TiGaSi (space group Cmcm) by SevenNet-0 (machine-learned potential) => Voigt–Reuss–Hill shear modulus 44.86 GPa, E<sub>VRH</sub> 119.9 GPa, Poisson's ratio ν<sub>H</sub> in the Hill approximation 0.337, aggregate compressional wave velocity V<sub>P</sub> 5.854 km s⁻¹, isotropic aggregate V<sub>S</sub> 2.903 km s⁻¹, Debye temperature (elastic) 392.1 K
Ba<sub>2</sub>Au<sub>2</sub>Zn (space group Immm) by DFT-LDA (remark: doubtful: it relaxed to a cell whose proportions differ from the given one's by over 8%) => volume per atom 27 Å3/atom